[r2SCAN meta-GGA] NiPdIn2 (space group #12): net magnetic moment = 0.00 μB per atom
[r2SCAN meta-GGA] KBa2Al2F11 (space group I4/mmm): net magnetic moment = 0.00 μB per atom
[DFT (PBE)] Eu5O5Br3 (space group #156): volume = 21.6 Å³ per atom
[DFT (PBE)] D019 V3Sn: density = 7.21 g/cm³, energy above competing phases = 43 meV/atom, cohesive energy = 4.85 eV/atom, states at Fermi level = 1.37 per eV per atom
[PBEsol+DMFT at 600 K] Li3Sr3Ni4N4 (space group #71): magnetic ions' share of the states at the poorer edge of the gap by DMFT, taken as 0 if there is no gap or a wide band sets it = 0.0 %
[PBEsol against the same mixture] Pd2AgGa (space group P4/mmm), compare: mixture: energy in PBEsol above the mixture of its competing phases = 37 meV per atom
[r2SCAN meta-GGA] CeOF2 (space group #33): net magnetic moment = 0.00 μB per atom
[G0W0 from r²SCAN (with r²SCAN's spin-orbit coupling added)] TlAtF6 (space group P3m1): calculated least direct gap by G0W0 with spin-orbit coupling = 6.14 eV, calculated excess of the least direct gap over the band gap by G0W0 with spin-orbit coupling = 0.06 eV
[DFT (PBE)] La5Pb3N (space group I4/mcm): volume = 32.1 Å³ per atom
[r²SCAN+rVV10] inverse spinel CuFe2O4 (space group #74): volume = 10.6 Å³ per atom
[r2SCAN meta-GGA] Pb2OIF (space group #67): volume = 24.1 Å³ per atom
[r2SCAN meta-GGA] NaFe2CrS4 (space group #156): largest atomic moment = 3.10 μB, magnetisation = 0.00 T
[HSE06 hybrid DFT] TcP4 (space group #61): calculated least direct gap = 1.61 eV
[HSE06 hybrid DFT] Cs3Bi (space group Fm-3m): calculated band gap = 0.96 eV [expt.: band gap 0.55 eV (β)]
[r²SCAN+U] CaVO3 (space group #99): volume = 11.4 Å³ per atom
[r²SCAN+U+rVV10] Co3Mo2Br12 (space group #157): density = 4.87 g/cm³, energy above competing phases = 0 meV/atom
[HSE06 hybrid DFT] SrBeNCl (space group #64): calculated band gap = 3.04 eV
[DFT (PBE)] LiGdTl (space group #194): largest atomic moment = 7.18 μB, magnetisation = 1.19 T, size of the spin polarisation at Fermi level = 16 %, lead of parallel spins over the best other order = 20 meV per magnetic atom
[r²SCAN+rVV10] Cs2OsF6 (space group P-3m1): volume = 18.0 Å³ per atom
[r2SCAN meta-GGA] CaVS2 (space group #166): largest atomic moment = 2.38 μB, magnetisation = 0.00 T, lead of parallel spins over the best other order = -57 meV per magnetic atom
[r²SCAN+rVV10] (AsClF2)(AsCl2F) (space group #1): strongest infrared line = 615 cm⁻¹, strength of the strongest infrared line = 442 km/mol per formula unit, strength per volume of all the infrared lines = 7.30 km/mol per Å³, share of the strongest infrared line in the strength of all = 32 %, highest vibration at Γ, without the longitudinal shift = 661 cm⁻¹
[r²SCAN+rVV10] LiHg2InTe4 (space group #121): net magnetic moment = 0.00 μB per atom
[r2SCAN meta-GGA] TlHf2TaO8 (space group #1): density = 10.24 g/cm³, energy above competing phases = 54 meV/atom, cohesive energy = 6.72 eV/atom
[r2SCAN meta-GGA] Ca5ZnPb3 (space group #193): volume = 29.7 Å³ per atom